r2SCAN predicts that MnAl2B6 (R-3m) has a bulk modulus of 190 GPa.

r²SCAN+rVV10 predicts that Li$_{3}$SrCuTe$_{3}$ (R3m, no. 160) has a bulk modulus of 37 GPa.